Calculated properties

- Mg2CdN2 [P-3m1]: hybrid DFT (HSE06) calculated band gap 1.5 eV
- rhombohedral Li12Ge2S5 [R-3m, #166]: r²SCANh calculated band gap 1.6 eV
- tetragonal Ga19BiAs20 [I-4, #82]: r²SCANh calculated band gap 0.8 eV
- orthorhombic NH4Cd2ClF4 [Pnma, #62]: hybrid DFT (HSE06) calculated band gap 4.6 eV